Simulation summary

r2SCAN run on Sn2CGe (P3m1, no. 156) (remark: without LO-TO splitting) finished: highest optical phonon frequency at Γ = 532 cm^-1